Computed values

Within r2SCAN+rVV10, monoclinic LiAgSiS<sub>3</sub> (space group Cc) is found to have a formation energy of -0.83 eV per atom.
Within DFT-r2SCAN, RhPtGe4 (space group P4/mmm) is found to have a volume of 17.5 Å³ per atom.